RPBE//rev-vdW-DF2 predicts that the overall reaction Mo(PF$_{3}$)$_{6}$(g) + 4 SiH$_{3}$Cl(g) = MoSi$_{2}$(s) + 6 PF$_{3}$(g) + 2 SiCl$_{2}$(g) + 6 H$_{2}$(g) (remark: this method missed its lab check, putting depositions too far uphill) has an electronic reaction energy of 3.01 eV, a reaction free energy with each gas at 1 bar (200 °C) of -3.78 eV, a reaction free energy with each gas at 1 bar (300 °C) of -5.04 eV and a reaction free energy with each gas at 1 bar (400 °C) of -6.30 eV.
r²SCAN+rVV10//rev-vdW-DF2 predicts that the reaction MoCl4(g) + 2/3 (CH3)2NNH2(g) → Mo(s) + 4/3 HCN(g) + 4 HCl(g) (remark: this method missed its lab check, putting depositions too far uphill) has an electronic reaction energy of 3.11 eV, a reaction free energy with each gas at 1 bar (200 °C) of 0.28 eV, a reaction free energy with each gas at 1 bar (300 °C) of -0.21 eV and a reaction free energy with each gas at 1 bar (400 °C) of -0.71 eV.
optB88-vdW//rev-vdW-DF2 predicts that the reaction Ir(CH2CHCHCH2)Cp(g) + 9 HCOOH(g) → Ir(s) + 18 CO(g) + 29/2 H2(g) (remark: this method missed its lab check, putting depositions too far uphill) has an electronic reaction energy of 18.82 eV, a reaction free energy with each gas at 1 bar (200 °C) of 0.17 eV, a reaction free energy with each gas at 1 bar (300 °C) of -2.93 eV and a reaction free energy with each gas at 1 bar (400 °C) of -6.06 eV.
optB88-vdW//rev-vdW-DF2 predicts that the reaction Rh(hfac)(CO)2(g) + 8/7 (CH3)3CNH2(g) → Rh(s) + 45/14 C2H2(g) + 8/7 HCN(g) + 4 CO(g) + 6 HF(g) (hfac: hexafluoroacetylacetonate) (remark: this method missed its lab check, putting depositions too far uphill) has an electronic reaction energy of 11.76 eV, a reaction free energy with each gas at 1 bar (200 °C) of 1.73 eV, a reaction free energy with each gas at 1 bar (300 °C) of -0.15 eV and a reaction free energy with each gas at 1 bar (400 °C) of -2.03 eV.
optB88-vdW//rev-vdW-DF2 gives the reaction Ru(cymene)(chd)(g) + 7 HCOOH(g) → Ru(s) + 14 CO(g) + 9 CH4(g) (chd: 1,3-cyclohexadiene, cymene: p-cymene) (remark: this method missed its lab check, putting depositions too far uphill) an electronic reaction energy of 7.67 eV, a reaction free energy with each gas at 1 bar (200 °C) of -4.66 eV, a reaction free energy with each gas at 1 bar (300 °C) of -6.94 eV and a reaction free energy with each gas at 1 bar (400 °C) of -9.19 eV.
r²SCAN+rVV10//rev-vdW-DF2 gives the reaction 5 Al(N(CH3)2)3(g) + Ti(N(CH3)2)2Cl2(g) → Al3Ti(s) + 2 AlCl(g) + 17 CH3NCH2(g) + 17/2 H2(g) (remark: this method missed its lab check, putting depositions too far uphill) an electronic reaction energy of 30.19 eV, a reaction free energy with each gas at 1 bar (200 °C) of 11.81 eV, a reaction free energy with each gas at 1 bar (300 °C) of 8.62 eV and a reaction free energy with each gas at 1 bar (400 °C) of 5.42 eV.
optB88-vdW//rev-vdW-DF2 predicts that the reaction Co(tmeda)Cl2(g) + 2 SiH3N(CH3)2(g) → CoSi2(s) + tmeda(g) + 2 HN(CH3)2(g) + H2(g) + 2 HCl(g) (tmeda: tetramethylethylenediamine) (remark: this method missed its lab check, putting depositions too far uphill) has an electronic reaction energy of 0.02 eV, a reaction free energy with each gas at 1 bar (200 °C) of -1.68 eV, a reaction free energy with each gas at 1 bar (300 °C) of -2.03 eV and a reaction free energy with each gas at 1 bar (400 °C) of -2.37 eV.
RPBE//rev-vdW-DF2 gives the reaction 5 Al(C2H5)3(g) + TaCl5(g) → Ta(s) + 5 Al(C2H5)2Cl(g) + 5/2 C2H4(g) + 5/2 C2H6(g) (remark: this method missed its lab check, putting depositions too far uphill) an electronic reaction energy of -2.24 eV, a reaction free energy with each gas at 1 bar (200 °C) of -4.98 eV, a reaction free energy with each gas at 1 bar (300 °C) of -5.54 eV and a reaction free energy with each gas at 1 bar (400 °C) of -6.07 eV.
RPBE//rev-vdW-DF2 predicts that the reaction NbH3Cp2(g) + 2 SiCl4(g) + 23/6 H2(g) → NbSi2(s) + CpH(g) + 5/3 CH3CCH(g) + 8 HCl(g) (remark: this method missed its lab check, putting depositions too far uphill) has an electronic reaction energy of 6.46 eV, a reaction free energy with each gas at 1 bar (200 °C) of 3.29 eV, a reaction free energy with each gas at 1 bar (300 °C) of 2.61 eV and a reaction free energy with each gas at 1 bar (400 °C) of 1.95 eV.
optB88-vdW//rev-vdW-DF2 gives the reaction 1/2 [NiCl2]2(g) + 1/2 Si3H8(g) → NiSi(s) + 1/2 SiCl4(g) + 2 H2(g) (remark: this method missed its lab check, putting depositions too far uphill) an electronic reaction energy of -3.51 eV, a reaction free energy with each gas at 1 bar (200 °C) of -4.01 eV, a reaction free energy with each gas at 1 bar (300 °C) of -4.10 eV and a reaction free energy with each gas at 1 bar (400 °C) of -4.19 eV.
rev-vdW-DF2 gives the reaction 2 NiCp2(g) + SiH3N(CH3)2(g) → Ni2Si(s) + 4 CpH(g) + CH3NCH2(g) (remark: this method missed its lab check, putting depositions too far uphill) an electronic reaction energy of -2.16 eV, a reaction free energy with each gas at 1 bar (200 °C) of -3.51 eV, a reaction free energy with each gas at 1 bar (300 °C) of -3.80 eV and a reaction free energy with each gas at 1 bar (400 °C) of -4.08 eV.
RPBE//rev-vdW-DF2 gives the reaction 3 NiSi(s) + Si3H8(g) → 3 NiSi2(s) + 4 H2(g) (remark: not checked against measurements) an electronic reaction energy of -0.26 eV, a reaction free energy with each gas at 1 bar (200 °C) of -1.73 eV, a reaction free energy with each gas at 1 bar (300 °C) of -2.00 eV and a reaction free energy with each gas at 1 bar (400 °C) of -2.28 eV.
rev-vdW-DF2 gives the reaction 9 Cu(P(CH3)3)Cp(g) + 13 Al(CH3)3(g) → Cu9Al4(s) + 9 AlCp(g) + 9 P(CH3)3(g) + 39 CH3(g) (remark: this method missed its lab check, putting depositions too far uphill) an electronic reaction energy of 70.37 eV, a reaction free energy with each gas at 1 bar (200 °C) of 44.72 eV, a reaction free energy with each gas at 1 bar (300 °C) of 40.20 eV and a reaction free energy with each gas at 1 bar (400 °C) of 35.76 eV.
r²SCAN+rVV10//rev-vdW-DF2 predicts that the reaction WOCl4(g) + 4 SiH3CH3(g) → WSi2(s) + 2 SiCl2(g) + CO(g) + 15/2 H2(g) + 3 CH3(g) (remark: this method missed its lab check, putting depositions too far uphill) has an electronic reaction energy of 9.10 eV, a reaction free energy with each gas at 1 bar (200 °C) of 3.02 eV, a reaction free energy with each gas at 1 bar (300 °C) of 1.95 eV and a reaction free energy with each gas at 1 bar (400 °C) of 0.87 eV.
rev-vdW-DF2 gives the reaction 2 Ru(CO)5(g) + 3/2 Si2H6(g) → Ru2Si3(s) + 10 CO(g) + 9/2 H2(g) (remark: this method missed its lab check, putting depositions too far uphill) an electronic reaction energy of 3.07 eV, a reaction free energy with each gas at 1 bar (200 °C) of -4.24 eV, a reaction free energy with each gas at 1 bar (300 °C) of -5.62 eV and a reaction free energy with each gas at 1 bar (400 °C) of -6.99 eV.
RPBE//rev-vdW-DF2 predicts that the reaction Co(CH2CHCH2)(CO)3(g) + Al(CH3)3(g) → CoAl(s) + 3 C2H2(g) + 3 CO(g) + 4 H2(g) (remark: this method missed its lab check, putting depositions too far uphill) has an electronic reaction energy of 8.92 eV, a reaction free energy with each gas at 1 bar (200 °C) of 3.00 eV, a reaction free energy with each gas at 1 bar (300 °C) of 1.99 eV and a reaction free energy with each gas at 1 bar (400 °C) of 0.97 eV.
r²SCAN+rVV10//rev-vdW-DF2 gives the reaction 5 Al(CH3CH(CH2)CH3)3(g) + ScCp2Cl(g) → Al3Sc(s) + AlCp(g) + AlCl(g) + CpH(g) + 15 CH3C(CH2)CH3(g) + 7 H2(g) (remark: this method missed its lab check, putting depositions too far uphill) an electronic reaction energy of 16.14 eV, a reaction free energy with each gas at 1 bar (200 °C) of 0.55 eV, a reaction free energy with each gas at 1 bar (300 °C) of -2.24 eV and a reaction free energy with each gas at 1 bar (400 °C) of -5.03 eV.
RPBE//rev-vdW-DF2 gives the reaction Pt(PF3)4(g) + 1/3 Si3H8(g) → PtSi(s) + 4 PF3(g) + 4/3 H2(g) (remark: this method missed its lab check, putting depositions too far uphill) an electronic reaction energy of 0.14 eV, a reaction free energy with each gas at 1 bar (200 °C) of -2.89 eV, a reaction free energy with each gas at 1 bar (300 °C) of -3.46 eV and a reaction free energy with each gas at 1 bar (400 °C) of -4.02 eV.